DFT results

## monoclinic HfO2 in P21/c, Sr on Hf's site next to a vacancy of O, on the O site with 3 Hf neighbours at a mean 2.08 Å, net spin 0 μB at charge +2 and 1 μB at charge +1, in a metastable form at charge +1
DD-r2SCAN results
remark: one charge is never the lowest (negative U)
mass-weighted displacement ΔQ between charge states +2 and +1: 3.57 amu^½ Å
maximum displacement of any atom between the q = +2 and q = +1 geometries: 0.30 angstrom